Relaxed structures from a DFT study of As on N's site at the perfect screw dislocation in BN (F-43m)

They can include metastable forms and reference structures, such as a clean host or a free molecule. Learned potentials proposed many of the starting structures, and made any amorphous part.

The defect in the dipole's cell (AsB288N287, charge -2), relaxed in r2SCAN:
576
Lattice="13.5706 -12.5353 1.2763 13.1723 12.5353 -1.2763 0 0 10.2107" pbc="T T T"
N 7.89 5.974 -0.606
B 9.388 6.474 -0.479
N 9.395 8.006 -0.458
N 10.884 3.875 -0.352
N 16.785 6.032 -0.351
B 18.264 6.566 -0.423
N 15.318 3.927 -0.27
B 12.361 4.41 -0.309
B 16.793 4.464 -0.322
N 12.355 5.973 -0.334
B 13.829 6.512 -0.308
N 13.823 8.077 -0.284
B 10.867 8.557 -0.343
B 15.29 8.619 -0.277
N 10.873 10.115 -0.263
N 13.869 1.817 -0.157
B 15.334 2.357 -0.19
N 15.275 10.187 -0.2
B 12.326 10.671 -0.175
B 9.504 0.193 0.009
B 13.903 0.247 -0.023
B 25.162 0.223 -0.006
B 2.751 0.285 0.02
N 8.15 -0.384 0.246
B 7.048 0.389 0.242
N 2.715 1.851 0.165
B 4.16 2.399 0.248
N 11.039 -2.401 0.252
N 4.16 3.949 0.336
N 9.57 -4.478 0.461
B 19.916 -3.952 0.494
N 19.91 -2.44 0.458
B 8.081 -1.856 0.484
N 7.131 1.864 0.504
N 22.007 3.921 0.545
B 5.637 4.473 0.453
As 21.454 -0.345 0.622
B 21.975 2.373 0.582
B 7.133 6.52 0.601
B 6.573 -3.892 0.772
N 6.571 -2.328 0.818
B 21.449 -2.167 0.756
B 8.652 2.328 0.792
N 8.644 3.884 0.764
B 19.005 4.501 0.838
N 10.132 5.952 0.846
N 19.005 6.055 0.811
N 5.086 -4.407 0.872
N 20.439 1.994 0.867
N 17.529 3.959 0.946
B 10.137 4.4 0.867
B 11.611 6.488 0.921
B 16.045 6.541 0.947
N 11.61 8.046 0.946
B 17.54 2.388 1.034
N 13.106 3.898 1
B 14.58 4.436 0.997
N 14.571 6.003 0.969
N 16.037 8.109 0.968
B 13.077 8.59 1.002
B 3.556 -1.805 1.083
N 11.659 1.791 1.079
N 16.07 1.846 1.109
B 13.123 2.331 1.08
N 13.069 10.154 1.08
B 14.519 10.702 1.12
N 25.893 -0.296 1.239
B 16.089 0.274 1.241
N 10.284 -0.321 1.342
N 14.644 -0.27 1.29
N 3.505 -0.233 1.251
N 18.865 -0.236 1.256
B 11.712 0.219 1.264
B 0.569 0.253 1.291
B 4.925 0.326 1.331
B 23.084 0.308 1.292
B 14.694 -1.836 1.422
B 20.122 0.539 1.42
N 11.895 -10.731 1.472
B 13.332 -10.193 1.474
B 13.257 -3.94 1.547
N 13.238 -2.379 1.464
N 17.653 -2.351 1.527
B 10.293 -1.879 1.526
B 19.112 -1.808 1.54
N 4.909 1.88 1.522
N 13.308 -8.625 1.558
B 14.769 -8.09 1.56
N 14.76 -6.53 1.585
B 11.795 -6.033 1.637
B 16.231 -5.995 1.605
N 11.79 -4.474 1.606
N 16.217 -4.439 1.579
B 17.691 -3.907 1.615
N 22.861 1.832 1.621
B 10.325 -8.115 1.704
N 10.318 -6.554 1.718
N 8.832 -2.415 1.705
B 6.367 2.411 1.705
N 19.209 -6.52 1.751
B 8.824 -3.945 1.78
N 6.39 3.942 1.78
N 20.704 -4.479 1.869
B 21.24 4.468 1.915
N 7.89 5.981 1.948
B 7.324 -5.986 1.965
N 7.327 -4.43 1.967
B 7.889 4.434 1.951
B 22.218 -3.998 2.059
N 22.226 -2.487 2.106
N 19.737 4.018 2.089
B 9.386 6.485 2.076
B 18.264 6.565 2.134
N 9.391 8.023 2.097
B 4.338 -3.892 2.205
N 9.428 1.774 2.228
B 19.74 2.488 2.176
N 10.883 3.877 2.201
B 12.361 4.412 2.244
B 16.794 4.464 2.235
N 12.354 5.975 2.219
N 16.786 6.033 2.204
B 13.829 6.514 2.245
B 10.862 8.57 2.209
N 4.32 -2.321 2.283
B 23.687 -1.886 2.284
B 5.787 -1.79 2.25
N 18.258 1.893 2.323
B 10.899 2.31 2.281
N 15.319 3.927 2.284
N 13.822 8.078 2.269
B 15.289 8.619 2.276
N 10.862 10.124 2.288
N 13.87 1.817 2.398
B 15.336 2.357 2.367
N 15.273 10.187 2.354
B 12.312 10.673 2.379
N 1.317 -0.264 2.528
N 23.732 -0.325 2.475
N 5.698 -0.202 2.532
B 13.906 0.247 2.533
B 18.22 0.284 2.507
N 12.463 -0.295 2.58
N 16.795 -0.246 2.575
B 9.505 0.193 2.562
B 25.128 0.222 2.569
B 2.749 0.285 2.575
N 14.09 -10.711 2.708
B 15.534 -10.167 2.743
N 15.44 -2.358 2.742
B 12.493 -1.86 2.719
B 16.896 -1.812 2.732
N 2.714 1.853 2.72
B 11.118 -10.184 2.843
N 15.519 -8.604 2.825
N 14.003 -4.455 2.834
B 15.471 -3.917 2.823
N 11.039 -2.401 2.805
N 8.15 -0.383 2.799
B 7.048 0.39 2.795
B 4.161 2.401 2.801
N 11.093 -8.625 2.918
B 12.556 -8.106 2.87
B 16.985 -8.064 2.877
N 12.546 -6.545 2.891
N 16.981 -6.509 2.904
B 14.014 -6.014 2.862
B 11.045 -3.955 2.895
N 4.161 3.953 2.89
B 9.569 -6.026 3.043
B 18.463 -5.979 2.977
N 9.571 -4.477 3.014
N 18.454 -4.425 2.951
B 19.948 -3.893 3.045
N 19.939 -2.337 2.977
B 8.081 -1.856 3.037
B 5.639 4.479 3.006
B 20.427 0.424 3.12
N 7.131 1.865 3.057
B 21.986 2.373 3.127
N 22.014 3.927 3.097
B 7.135 6.538 3.148
N 8.08 -6.516 3.177
B 6.573 -3.891 3.326
B 21.468 -1.83 3.305
B 8.652 2.329 3.345
N 8.644 3.887 3.316
N 5.086 -4.407 3.426
N 6.571 -2.328 3.372
N 20.513 1.956 3.377
B 10.136 4.403 3.419
B 19.007 4.497 3.405
N 10.131 5.959 3.398
N 19.005 6.054 3.373
N 21.564 -0.395 3.501
N 17.529 3.96 3.506
B 14.58 4.436 3.55
N 14.57 6.004 3.522
B 11.61 6.493 3.472
B 16.045 6.541 3.501
N 11.608 8.051 3.498
N 16.037 8.109 3.521
B 3.555 -1.805 3.636
N 11.66 1.791 3.631
B 13.123 2.331 3.634
B 17.542 2.387 3.595
N 13.106 3.899 3.552
B 13.074 8.592 3.555
N 13.064 10.155 3.633
N 16.071 1.847 3.669
B 14.515 10.702 3.672
N 25.872 -0.296 3.799
N 3.504 -0.232 3.805
N 19.04 -0.209 3.78
B 11.713 0.219 3.817
B 0.556 0.253 3.847
B 16.09 0.273 3.811
N 10.284 -0.321 3.894
N 14.643 -0.269 3.852
B 22.844 0.192 3.851
B 4.924 0.326 3.883
N 11.882 -10.734 4.032
B 13.325 -10.195 4.031
N 13.238 -2.379 4.018
B 14.694 -1.835 3.978
N 13.306 -8.627 4.112
B 14.769 -8.089 4.113
N 14.762 -6.528 4.138
N 16.224 -4.431 4.132
B 13.258 -3.939 4.1
N 17.673 -2.33 4.076
B 10.293 -1.88 4.079
B 19.151 -1.749 4.069
N 4.909 1.881 4.075
B 11.795 -6.032 4.191
B 16.235 -5.989 4.158
N 11.79 -4.474 4.159
B 17.705 -3.889 4.166
N 22.802 1.776 4.18
B 10.323 -8.113 4.26
N 10.319 -6.552 4.272
N 19.213 -6.509 4.303
B 8.824 -3.946 4.334
N 8.832 -2.415 4.258
B 6.367 2.413 4.257
N 6.39 3.945 4.331
N 20.707 -4.448 4.413
B 7.323 -5.986 4.523
N 7.326 -4.43 4.521
B 7.888 4.439 4.501
B 21.241 4.45 4.467
N 7.89 5.989 4.496
B 22.207 -3.949 4.596
N 19.754 3.967 4.633
B 9.382 6.496 4.623
N 9.387 8.041 4.645
N 22.225 -2.433 4.655
B 19.774 2.375 4.721
B 18.264 6.566 4.687
B 4.338 -3.892 4.758
N 4.32 -2.321 4.835
B 23.67 -1.881 4.845
B 5.787 -1.79 4.803
N 9.428 1.774 4.779
B 10.899 2.309 4.833
N 10.884 3.876 4.751
N 15.318 3.928 4.838
B 12.361 4.412 4.796
B 16.794 4.464 4.788
N 12.355 5.975 4.77
N 16.785 6.033 4.758
B 13.829 6.514 4.796
N 13.822 8.078 4.82
B 10.859 8.574 4.761
B 15.289 8.619 4.828
N 10.862 10.125 4.848
N 18.288 1.869 4.867
B 15.336 2.358 4.92
N 15.273 10.187 4.904
B 12.309 10.673 4.931
N 23.68 -0.334 5.036
B 18.341 0.295 5.027
N 13.87 1.818 4.951
N 1.311 -0.265 5.081
N 12.462 -0.295 5.134
N 5.699 -0.202 5.083
N 16.85 -0.242 5.112
B 9.504 0.193 5.115
B 13.905 0.247 5.088
B 25.087 0.217 5.116
B 2.746 0.285 5.127
N 14.083 -10.713 5.263
B 15.53 -10.167 5.296
N 15.448 -2.354 5.292
B 12.493 -1.86 5.272
B 16.912 -1.803 5.274
B 7.048 0.39 5.347
N 2.712 1.852 5.271
B 11.082 -10.226 5.395
N 15.518 -8.604 5.378
B 12.546 -8.118 5.423
B 16.985 -8.063 5.43
N 12.541 -6.552 5.444
B 14.013 -6.016 5.415
N 14.004 -4.455 5.386
B 11.044 -3.957 5.448
B 15.476 -3.914 5.375
N 11.039 -2.401 5.358
N 8.15 -0.384 5.352
B 4.16 2.4 5.353
N 4.161 3.953 5.441
N 11.075 -8.647 5.471
N 16.982 -6.508 5.457
B 18.465 -5.975 5.528
N 18.458 -4.421 5.504
N 19.944 -2.338 5.535
B 9.567 -6.03 5.597
N 9.569 -4.479 5.567
B 19.949 -3.883 5.595
B 8.081 -1.856 5.59
N 7.131 1.865 5.608
N 22.005 3.906 5.65
B 5.639 4.478 5.558
N 8.078 -6.523 5.731
B 21.966 2.32 5.664
B 7.135 6.537 5.7
B 21.446 -1.823 5.835
B 6.572 -3.891 5.88
N 6.57 -2.327 5.924
B 8.651 2.329 5.895
N 8.644 3.886 5.866
B 19.013 4.483 5.941
N 10.132 5.953 5.943
N 19.008 6.046 5.917
N 5.085 -4.406 5.979
N 20.494 1.886 5.96
B 10.136 4.401 5.967
B 11.611 6.489 6.022
N 11.611 8.047 6.048
N 21.543 -0.413 6.107
B 17.554 2.378 6.138
N 13.105 3.899 6.105
N 17.533 3.953 6.052
B 14.579 4.436 6.102
N 14.57 6.004 6.074
B 16.045 6.541 6.052
N 16.036 8.109 6.074
B 13.077 8.59 6.105
B 3.556 -1.806 6.187
N 11.659 1.791 6.183
N 16.078 1.844 6.215
B 13.122 2.331 6.185
N 13.069 10.154 6.183
B 14.52 10.701 6.221
N 25.859 -0.297 6.348
B 16.11 0.273 6.347
N 10.283 -0.322 6.447
N 14.653 -0.269 6.396
N 3.505 -0.233 6.355
N 19.001 -0.249 6.363
B 11.711 0.219 6.369
B 22.845 0.162 6.373
B 0.551 0.251 6.395
B 4.925 0.325 6.435
B 14.698 -1.834 6.527
N 11.864 -10.743 6.585
B 13.314 -10.2 6.582
N 13.24 -2.379 6.57
N 17.67 -2.342 6.632
B 10.293 -1.88 6.631
B 19.125 -1.769 6.61
B 20.414 0.338 6.601
N 4.909 1.879 6.626
N 13.3 -8.632 6.664
B 14.766 -8.092 6.665
N 14.76 -6.531 6.69
B 11.792 -6.037 6.743
B 16.234 -5.991 6.71
N 11.789 -4.476 6.711
N 16.224 -4.434 6.684
B 13.258 -3.94 6.652
B 17.704 -3.895 6.718
N 22.798 1.773 6.735
B 10.314 -8.128 6.812
N 10.316 -6.56 6.824
N 8.832 -2.415 6.81
B 6.367 2.41 6.809
N 19.214 -6.51 6.855
B 8.823 -3.947 6.886
N 6.389 3.941 6.883
N 20.71 -4.451 6.969
B 21.247 4.45 7.009
N 7.89 5.976 7.047
B 7.324 -5.99 7.071
N 7.326 -4.431 7.073
B 7.888 4.432 7.052
B 22.211 -3.958 7.153
N 22.235 -2.437 7.242
N 19.75 3.984 7.18
B 9.388 6.474 7.17
B 18.265 6.562 7.235
N 9.398 8.002 7.188
B 4.338 -3.892 7.31
N 9.427 1.774 7.332
B 19.767 2.435 7.255
N 10.883 3.875 7.304
B 12.361 4.411 7.348
B 16.795 4.461 7.336
N 12.354 5.973 7.323
N 16.786 6.031 7.308
B 13.828 6.513 7.349
B 10.868 8.557 7.311
N 4.32 -2.321 7.387
B 23.677 -1.892 7.404
B 5.788 -1.79 7.355
N 18.282 1.872 7.42
B 10.898 2.309 7.385
N 15.319 3.926 7.388
N 13.823 8.078 7.373
B 15.29 8.619 7.38
N 10.877 10.114 7.398
N 13.87 1.817 7.5
B 15.337 2.356 7.468
N 15.275 10.187 7.457
B 12.327 10.669 7.479
N 1.318 -0.265 7.626
N 23.68 -0.328 7.599
N 5.699 -0.203 7.635
B 13.907 0.247 7.635
B 18.281 0.283 7.59
N 12.462 -0.295 7.683
N 16.83 -0.245 7.669
B 9.504 0.192 7.667
B 25.104 0.219 7.664
B 2.75 0.284 7.676
N 14.08 -10.715 7.812
B 15.529 -10.169 7.846
N 15.446 -2.356 7.845
B 12.493 -1.86 7.823
B 16.906 -1.808 7.829
N 2.714 1.85 7.822
B 11.078 -10.23 7.944
N 15.516 -8.606 7.929
N 14.003 -4.456 7.938
B 15.474 -3.917 7.926
N 11.039 -2.401 7.91
N 8.15 -0.384 7.905
B 7.048 0.389 7.899
B 4.16 2.398 7.905
N 11.074 -8.649 8.024
B 12.544 -8.12 7.974
B 16.983 -8.065 7.982
N 12.54 -6.553 7.996
N 16.981 -6.51 8.009
B 14.012 -6.018 7.966
B 11.044 -3.957 7.999
N 4.159 3.948 7.993
B 9.568 -6.03 8.147
B 18.464 -5.98 8.081
N 9.57 -4.479 8.119
N 18.459 -4.425 8.058
N 19.968 -2.347 8.117
B 8.081 -1.856 8.142
B 5.636 4.471 8.109
B 19.954 -3.9 8.156
N 7.13 1.863 8.161
B 22.003 2.353 8.199
N 22.015 3.919 8.201
N 8.08 -6.523 8.281
B 20.424 0.436 8.317
B 7.131 6.515 8.252
B 6.573 -3.893 8.431
B 8.651 2.328 8.449
N 8.644 3.883 8.42
N 5.086 -4.408 8.53
N 6.57 -2.328 8.476
B 21.479 -1.901 8.452
N 20.509 1.956 8.509
B 10.136 4.398 8.522
B 19.009 4.491 8.494
N 10.133 5.948 8.501
N 19.007 6.049 8.469
N 17.53 3.955 8.603
N 14.57 6.003 8.626
B 11.612 6.486 8.577
B 16.045 6.54 8.604
N 11.612 8.043 8.603
N 16.037 8.109 8.626
B 3.556 -1.805 8.74
N 11.659 1.791 8.736
B 13.123 2.331 8.737
B 17.545 2.382 8.688
N 13.105 3.898 8.657
B 14.579 4.436 8.653
B 13.079 8.589 8.659
N 13.073 10.153 8.737
N 16.071 1.845 8.765
B 14.523 10.702 8.775
N 21.564 -0.383 8.919
N 14.642 -0.27 8.946
N 25.893 -0.297 8.887
N 3.505 -0.233 8.907
N 19.048 -0.217 8.915
B 11.712 0.219 8.92
B 22.97 0.206 8.916
B 0.57 0.252 8.94
B 16.09 0.272 8.9
N 10.284 -0.322 8.999
B 4.925 0.325 8.987
N 11.874 -10.741 9.133
B 13.32 -10.2 9.131
N 13.238 -2.379 9.121
B 14.693 -1.835 9.079
N 13.301 -8.631 9.215
B 14.766 -8.093 9.217
N 14.759 -6.531 9.242
N 16.222 -4.435 9.236
B 13.257 -3.94 9.204
N 17.673 -2.337 9.183
B 10.293 -1.88 9.183
B 19.132 -1.769 9.17
N 4.909 1.879 9.179
B 11.793 -6.035 9.295
B 16.232 -5.994 9.262
N 11.789 -4.475 9.264
B 17.701 -3.901 9.271
N 22.836 1.777 9.265
B 10.321 -8.119 9.362
N 10.319 -6.555 9.376
N 19.209 -6.523 9.407
B 8.824 -3.947 9.438
N 8.832 -2.415 9.363
B 6.367 2.409 9.362
N 6.389 3.939 9.437
N 20.705 -4.485 9.52
B 7.325 -5.99 9.622
N 7.327 -4.432 9.625
B 7.888 4.43 9.608
B 21.243 4.455 9.562
B 22.225 -4.028 9.685
N 22.244 -2.536 9.746
N 19.745 3.989 9.732
B 19.752 2.431 9.813
B 4.338 -3.892 9.862
N 4.32 -2.321 9.94
B 23.716 -1.915 9.948
B 5.788 -1.79 9.907
N 9.428 1.773 9.886
B 10.899 2.309 9.939
N 18.272 1.877 9.967
N 23.779 -0.324 10.11
B 18.277 0.294 10.127
N 1.321 -0.264 10.181
N 12.461 -0.296 10.237
N 5.699 -0.202 10.189
N 16.816 -0.243 10.201
N 14.089 -10.713 10.362
B 15.533 -10.169 10.398
N 15.443 -2.357 10.396
B 12.493 -1.86 10.376
B 16.9 -1.808 10.378
B 11.104 -10.217 10.494
N 15.517 -8.607 10.482
B 12.55 -8.114 10.528
B 16.981 -8.069 10.534
N 12.542 -6.55 10.549
B 14.013 -6.016 10.519
N 14.002 -4.456 10.491
B 15.472 -3.918 10.479
N 11.081 -8.642 10.577
N 16.975 -6.519 10.561
B 18.452 -5.996 10.634
N 18.437 -4.454 10.609
B 11.045 -3.956 10.552
B 9.568 -6.028 10.699
N 8.079 -6.521 10.833
